Compound	Symmetry	Case	Method	DOS within ~0.2 eV of E_F [states/eV per atom]
niobium nickel silicide NbNiSi	P4/nmm, No. 129	(100) face, film 3.5 angstroms in thickness	r2SCAN+rVV10	0.761